Calculated properties

Task: estimate the r2SCAN shifted to the HSE06 gap with spin–orbit coupling result for lithium astatide (P6₃mc, no. 186).
Answer: refractive index at long wavelengths 1.95, electronic permittivity 3.79, refractive index at 589 nm 2.03, birefringence at long wavelengths 0.009, birefringence at 589 nm 0.011 and Abbe number 15

Task: estimate the DFT-r2SCAN result for Cr3 Ga1 Pd12 (P4/mmm, no. 123).
Answer: field gradient Vzz (Ga) -0.51 ×10²¹ V/m², field gradient's asymmetry (Ga) 0.00, quadrupole coupling size (Ga) 2.13 MHz and highest NQR line (Ga) 1.06 MHz

Task: estimate the DFT-r2SCAN result for C1 Sc1 Sn1 Zr1 (P3̄m1, no. 164).
Answer: permittivity at 633 nm (ε1) 3.0 and permittivity at 633 nm (ε2) 19

Q: What does DFT-r2SCAN give for Na1 O12 S3 Sc1 Zn1 (R3c, no. 161)?
A: The energy above hull is 0.0 meV/atom, the cohesive energy is 4.72 eV/atom and the density is 2.91 g/cm³.